{"compound": "SrZnSiTe₄", "space_group": "I222", "method": "r2SCAN+rVV10", "net magnetic moment μ [μ_B/atom]": 0.00}
{"compound": "K₂CaCu₃Sb₃", "space_group": "P6₃/mcm", "method": "r2SCAN meta-GGA", "calculated bandgap [eV]": 0.00}
{"compound": "NaH₃F₄", "space_group": "R32", "method": "r2SCAN meta-GGA", "clamped-ion dielectric permittivity ε(∞)": 1.66, "frequency of the lowest Γ-point optical mode [1/cm]": 75, "highest zone-centre phonon wavenumber with the longitudinal-optical (LO) correction [1/cm]": 2931}
{"compound": "GaSbO₄", "space_group": "Cmmm", "system": "gap: HSE06, wavelength: 589, thickness: 500", "method": "r2SCAN with independent particles and HSE06's gap, at long wavelengths", "static refractive index in the independent-particle approximation": 1.94, "Δn(ω→0) in the IPA": 0.091}